{"formula": "BiHBr2", "sg": "P63/mmc", "case": "on the lattice of YHBr2", "xc": "r2SCAN+D3(BJ)", "remark": "without LO-TO splitting", "top zone-centre optical mode [cm-1]": 783}
{"formula": "Ag2 Ge1 Hg1 Se3 Te1", "sg": "Cm, no. 8", "xc": "LDA", "remark": "without LO-TO splitting", "top zone-centre optical mode [cm-1]": 259}